Simulation summary

rock-salt lanthanum monoxide by PET-MAD-S 1.6 (machine-learned potential) → bulk modulus 113 GPa
V₄N [Pm3̄m] by SevenNet-0 (machine-learned potential) → bulk modulus 323 GPa